Calculated properties

| Crystal | Symmetry | Case | Method | Remark | Result |
|---|---|---|---|---|---|
| Cu solute atom at the Σ3 (112) symmetric tilt grain boundary about [1-10] in fcc Al | - | one solute per 0.78 nm² of GB, occupying the Al site that is most compressed | r2SCAN | this method missed its lab check | segregation energy relative to a substitutional site in bulk Al (negative = favorable segregation) -0.24 eV |
| wurtzite AlN | - | Ag substitutional on Al, net charge -2 per defect, number density 1 x 10^20/cm^3, scattering by free charge carriers excluded | PBEsol (partly with r²SCAN force constants) + T-matrix and Boltzmann transport | the same calculation in r2SCAN missed its lab check on dopants that give free carriers; the defect's scattering is probably a little low; from a small supercell, whose images affect the defect strongly | in-plane (⊥ c) lattice thermal conductivity at room temperature 108 W/(m·K); c-axis lattice thermal conductivity κL at room temperature 106 W/(m·K) |
| gaseous SnCl2(OH)2 | - | name: dichlorodihydroxotin | B2GP-PLYP-D3(BJ)//ωB97X-D3(BJ) | not checked against measurements | vertical ionization potential 11.98 eV; ionization energy (adiabatic) 10.95 eV; vertical EA 0.76 eV; electron affinity E(optimized neutral) − E(optimized anion) 1.99 eV; vertical electron detachment energy of the anion 3.51 eV |
| the gas-phase dissociative ionization e⁻ + InCl2(NiPr2) → InCl(NiPr2) + Cl⁺ + 2 e⁻ | - | - | PBE0-D3(BJ)//ωB97X-D3(BJ) | not checked against measurements | thermochemical onset at 0 K 16.67 eV |
| OH adsorbed on hydroxylated wurtzite ZnO(10-10), with 3.0 terminal OH, 3.0 bridging OH and 3.0 H2O per nm² | - | associative (non-dissociative) adsorption at 0.75 nm⁻² | RPBE-D3//r²SCAN+rVV10 | not checked against measurements; the gap nearly closes, so it's sensitive to the cell and method; at best metastable, as a reacted form is lower in r2SCAN+rVV10 | adsorption energy E_ads (negative = exothermic) -0.87 eV |
| the reaction CH3C(CH2)CHC(CH3)CH2O* → CH3C(CH)CHC(CH3)CH2O* + H* on Ru(0001) | - | - | harmonic transition-state theory on rev-vdW-DF2 | this method missed its lab check on barriers | log10 k_fwd (s⁻¹) at 200 °C 10.5; log10 k_fwd (s⁻¹) at 300 °C 11.0; log10 k_fwd (s⁻¹) at 400 °C 11.4; log10 of the reverse rate constant in s⁻¹ at 300 °C, per site at unit coverages 5.4 |
| pristine (100) surface of TiN | - | reaction MoF6 → MoF5* + F* at a full inhibitor layer of aniline (bound by aniline → C6H6N* + ½ H2; 4.5 per nm²), less one molecule per cell,, simulation cell cross-section 1.78 nm² | r²SCAN+rVV10 | not checked against measurements; from a constrained structure, not a true saddle; the top may be a constrained point on the way into the layer | transition-state energy relative to the separated reactants -1.51 eV; change in transition-state energy due to the inhibitor (inhibited − uninhibited, most favorable site on each) 3.05 eV |
| H-covered Si0.5Ge0.5(100) surface (2×1, 1 H on each dimer atom) | - | etch step (*Ge)(*GeH)(*Si)SiH + HCl(g) → (*GeH)(*Si)SiHCl + *GeH (HCl breaking the Si-Ge back bond), 1.22 nm² surface cell, reaction at Si breaking its 2.40 Å bond, initial-state bond distances 1.49 Å (H), 2.36 Å (Si), 2.40 Å (Ge) and 2.45 Å (Ge) | transition-state theory on RPBE//r²SCAN+rVV10 | r2SCAN+rVV10 missed its lab check on barriers; a lower path may exist; one random arrangement of the alloy | log10(r/s⁻¹) for barrier crossing per vacant site from the gas at 1 Torr and 25 °C -25.8; log10(r/s⁻¹) for barrier crossing per vacant site from the gas at 1 Torr and 250 °C -13.3; log10(r/s⁻¹) for barrier crossing per vacant site from the gas at 1 Torr and 600 °C -6.6 |
| hydroxylated monoclinic HfO2 (-111) facet with 2.3 terminal OH and 2.3 μ-OH groups per nm² | - | Hf atom (in C6H18HfN3; bonded to 3 N, and to 2 O of the surface) of the adsorbed product of the step O-H* + HfCp(NMe2)3 → O-Hf(NMe2)3* + CpH, θ = 0.76 nm⁻² | HSE06 ΔSCF on r²SCAN+rVV10 geometries | not checked against measurements; the product may have lower forms; less sure for a transition metal in a compound | shift in Hf 4f7/2 binding energy from that of Hf bound to 3 N and 5 C in tris(dimethylamido)cyclopentadienylhafnium vapour 0.21 eV |
| Cl⁺ fragment ion production via e⁻ + MoSCl4 → MoSCl3 + Cl⁺ + 2e⁻ in the gas phase | - | - | ωB97M-V//ωB97X-D3(BJ) | not checked against measurements | thermochemical onset at 0 K 14.96 eV |
| polar dissociation of an isolated WF2Cl4 molecule to WFCl4⁺ and F⁻ by electron impact | - | - | r²SCAN-D4//ωB97X-D3(BJ) | not checked against measurements | thermochemical onset at 0 K 9.39 eV |
| proton-coupled electron transfer [VO(OH)(H2O)4]⁺ + e⁻ + H⁺ → [V(OH)2(H2O)4]⁺ in water | - | - | PBE0-D3(BJ)/SMD//B3LYP-D4 with no outer waters | the same calculation in ωB97M-V/SMD missed its lab check; the method's mean absolute error on like measurements is 0.38 V | E° vs SHE 0.52 V |
| Ce-substituted Pca2₁ Hf0.5Zr0.5O2, 6.25% of cation sites | - | uniform switching with polar-spacer interchange, (001) film, ε_biax = -3%, one quasirandom Hf15Zr15Ce2O64 cell | r²SCAN+rVV10 | - | average volume per cation in the transition-state structure 32.61 Å³; theoretical band-gap energy (at the transition state) 2.67 eV |
| bulk crystalline SrF2 | Fm-3m | etch reaction SrF2(s) + Hacnac(g) → SrF(acnac)(g) + HF(g) (acnac = 4-iminopent-2-en-2-olate) | r²SCAN+rVV10 | - | overall ΔE per removed atom 4.59 eV |
| a-InGaZnO4 obtained at a quenching rate of 270 K ps⁻¹ | - | 24 Ga atoms, defect-free quenched configuration #2 | r2SCAN | not checked against measurements; a learned potential made the glass | one-sigma scatter of initial-state 1s BE shifts among Ga atoms 0.27 eV; lowest initial-state Ga 1s core-level shift (CLS) with respect to the mean binding energy -0.50 eV; initial-state EB,max − ⟨EB⟩ for the Ga 1s level of these atoms 0.55 eV |
| gaseous Ge(vinyl)⁺ | - | singlet, cation of: vinylgermanium | ωB97X-D3(BJ) | - | Hirshfeld partial charge on germanium 0.79 e; sum of Hirshfeld atomic charges over the vinyl group 0.21 e |
| splitting of CH3NC(CH3)NCH2* into CH3CNCH2* + CH3N* on the mixed nickel/silicon-terminated NiSi(111) surface | - | - | rev-vdW-DF2 | the surface itself rearranges | stretched C-N bond length in the TS geometry (bond breaking) 1.89 Å; ν_imag of the transition state (magnitude, slab frozen) 306 cm-1; total net Bader charge of the adsorbed species in the TS geometry -2.69 e; ΔE_ZPE‡ for the forward reaction -0.09 eV |
| Mg-doped tetragonal (P42/nmc) HfO2 with Mg on 6.25% of cation sites and compensating vacancies on 3.12% of O sites | - | Hf30Mg2O62 SQS supercell, one configuration, matched to the polar phase's (001) plane at +2% biaxial strain, own lowest-energy orientation | r²SCAN+rVV10 | the tetragonal cell is distorted, and is tetragonal only on average | CN_eff(Mg) 4.8; mean bond length around Mg 2.068 Å; CN_eff(Hf) 6.2; mean bond length around Hf 2.130 Å; CN_eff(O) 3.2; mean bond length around O 2.128 Å |
| monoclinic HfO2(010) between TiN(001) electrodes with 3.7 more O per nm² | - | Ti atom (bonded to 1 C at 1.88 Å and 5 N at 2.10 to 2.44 Å; bonded to the added C; 0.3 Å outside the electrode's outer plane) at C on O's site (2.2 Å into the monoclinic HfO2(010) from the electrode's outer plane) in a stack | LAK ΔSCF on r²SCAN geometries | atoms' shifts narrowly missed their lab check; one small model of the interface | Ti 2p chemical shift relative to the same atom in the absence of the defect -0.41 eV |
| dissociative attachment process e + MoO2Cl2(OH2) → O⁻ + MoOCl2(OH2) in the gas phase | - | - | ωB97M-V//ωB97X-D3(BJ) | not checked against measurements | thermochemical onset at 0 K 3.84 eV |
| amorphous SiBCN with 8% H (modelled as Si28B24N54C8H10) | - | reaction Si-C + HBr → Si-Br + H-C of one molecule with one Si-C bond, at the bond with the lowest transition state found | r²SCAN on r²SCAN+rVV10 geometries | barely checked against measurements; the glass is a bond-switching model; this glass's gap and easiest reactions may be those of defects; probably about 0.2 eV too low, to judge by coupled cluster on molecules; the molecule may have easier ways to react | ETS − E(lowest state of the molecule beside the bond) 1.59 eV |
| gaseous isopropoxodimethylindium (InMe2(OiPr)) | - | O atom (bonded to C and In), one molecule in free space | RPBE ΔSCF on r²SCAN+rVV10 geometries | its lab check passed, but lacked some of these elements | EB(O 1s) (E_vac = 0, calibrated to one experimental line) 535.69 eV; O 1s binding energy shift relative to O bonded to 2 H in gas-phase H2O -4.21 eV |
| reaction MoH2Cp2* → MoHCp2* + H* on Mo(110) precovered with 11.4 NH per nm² | - | cell cross-section 1.75 nm^2 | RPBE//rev-vdW-DF2 | - | transition-state level on the energy profile, with the gas-phase reactant as zero 3.15 eV |
| reactant complex (RC) of Al(CH3)3(g) + Si(OH)2(OSiH3)2(g) → Al(OSi(OH)(OSiH3)2)(CH3)2(g) + CH4(g) | - | singlet; second reactant: a molecular model of a geminal silanol; surface modeled: silica | PW6B95-D3(BJ)//ωB97X-D3(BJ) | not checked against measurements | ΔH_298 with respect to the isolated reactants -79.6 kJ/mol |